Computed values

| Formula | Space group | Case | Functional | Remark | Result |
|---|---|---|---|---|---|
| LaRhS₃ | Pnma | - | r²SCAN+rVV10 | - | magnetization M 0.00 μB/atom |
| ZnAl₃O₅ | P3 | - | DFT (r2SCAN) | - | average volume per atom 9.2 Å3/atom |
| TlGaAs₂ | I4̄2d | (102) surface | r²SCAN+rVV10 | - | surface energy γ 0.65 J/m² |
| ZnBeWMoN₄ | P3m1 | - | DFT (r2SCAN) | - | enthalpy of formation -0.66 eV atom⁻¹ |
| Zn₂PN₃ | Cc | - | DFT (r2SCAN) | - | rigidity modulus 104 GPa; E 264 GPa |
| CuMgMnPtSe₄ | P3m1 | - | r²SCAN+rVV10 | - | crystallographic density Dx 7.09 g/cc; formation energy with respect to competing phases 38 meV per atom; cohesive energy (E_coh) 4.02 eV atom⁻¹; N(EF) 0.13 per eV per atom |
| MnCoAl₂ | I4/mmm | - | DFT (r2SCAN) | - | crystallographic density Dx 5.56 g/cc; formation energy with respect to competing phases 80 meV per atom; cohesive energy (E_coh) 4.14 eV atom⁻¹; N(EF) 0.40 per eV per atom |
| ZrSn₂O₆ | P3̄1m | (101̄1) surface | DFT (r2SCAN) | - | surface energy γ 1.20 J/m² |
| ordered Sn₀.₇Ge₀.₃ | C2 | - | DFT (r2SCAN) | - | enthalpy of formation 0.03 eV atom⁻¹ |
| MgMnV(PO₄)₂F₂ | P1̄ | - | r²SCAN+U | - | calculated E_gap 0.45 eV |
| C₅N₄ | R3c | - | hybrid DFT (HSE06) | - | calculated minimum direct band gap 7.37 eV |
| Zn₃Bi | P3̄ | - | r²SCAN+rVV10 | - | calculated E_gap 0.00 eV |
| PrPtSi | P6₃/mmc | - | DFT (r2SCAN) | - | enthalpy of formation -1.20 eV atom⁻¹ |
| Cd₂SeI₂ | Cmc2₁ | - | r²SCAN+D4 | - | average volume per atom 36.3 Å3/atom |
| MnCoGa | Pnma | - | DFT (r2SCAN) | - | crystallographic density Dx 7.92 g/cc; formation energy with respect to competing phases 29 meV per atom; cohesive energy (E_coh) 3.82 eV atom⁻¹; N(EF) 0.53 per eV per atom |
| Na2CoAlO4 | Pc | (010) surface | DFT (r2SCAN) | - | ionization potential (IP) 4.77 eV |
| AgCu₂Se₂ | Pmma | - | DFT (r2SCAN) | - | enthalpy of formation -0.14 eV atom⁻¹ |
| AlNb₃O₆ | P6₃22 | - | DFT (r2SCAN) | - | enthalpy of formation -2.71 eV atom⁻¹ |
| In3O5 | P21/c | - | DFT (r2SCAN) | - | average volume per atom 13.8 Å3/atom |
| LaYNi₂Te₅ | P2₁/m | - | r²SCAN+rVV10 | - | average volume per atom 26.5 Å3/atom |
| Ba₃Sr₂LaTi₆H₆O₁₂ | P6̄m2 | - | DFT (r2SCAN) | - | crystallographic density Dx 5.22 g/cc; formation energy with respect to competing phases 50 meV per atom; cohesive energy (E_coh) 5.46 eV atom⁻¹; N(EF) 0.25 per eV per atom |
| Hf5C2 | P-3m1 | - | DFT (r2SCAN) | - | average volume per atom 17.1 Å3/atom |
| RbKO | R3̄m | - | DFT (r2SCAN) | - | enthalpy of formation -1.10 eV atom⁻¹ |
| MgV₂Se₄ | C2/c | - | HSE06+D3 | - | enthalpy of formation -1.20 eV atom⁻¹ |
| AuF₂ (gold(II) fluoride) | Immm | - | hybrid DFT (HSE06) | - | calculated minimum direct band gap 2.81 eV |
| Sm4Lu2O9 | C2/m | - | r²SCANh | - | crystallographic density Dx 8.50 g/cc; formation energy with respect to competing phases 14 meV per atom |
| GaZr2MoN5 | I-4m2 | - | DFT (r2SCAN) | - | average volume per atom 12.3 Å3/atom |
| TiTa3N6 | P63/mcm | - | DFT (r2SCAN) | the magnetic order is undecided | largest local moment 0.05 Bohr magnetons; magnetic polarization J 0.05 T; abs(P(EF)) 5 % |
| Ni₂TiS₄ | Cm | - | DFT (r2SCAN) | - | crystallographic density Dx 4.34 g/cc; formation energy with respect to competing phases 21 meV per atom; cohesive energy (E_coh) 4.57 eV atom⁻¹ |
| Ge₃Se₄ | P2₁/m | - | r²SCAN+rVV10 | - | crystallographic density Dx 5.02 g/cc; cohesive energy (E_coh) 3.49 eV atom⁻¹; N(EF) 0.037 per eV per atom |
| CaAl₄As₄S | Amm2 | - | DFT (r2SCAN) | - | magnetization M 0.00 μB/atom |
| Cd₃Cr₉TeS₁₅ | Pm | - | hybrid DFT (HSE06) | - | enthalpy of formation -0.96 eV atom⁻¹ |